Computed values

tetragonal Br2 Cs2 I4 Mn1 Sr1 (space group I4/mmm, no. 139) by r2SCAN meta-GGA (remark: doubtful: the cell and its end members may not have kept one structure) → ΔH<sub>mix</sub> relative to Cs<sub>2</sub>SrMnBr<sub>6</sub> (Fm-3m) and Cs<sub>2</sub>SrMnI<sub>6</sub> (Fm-3m) 1.647 meV/atom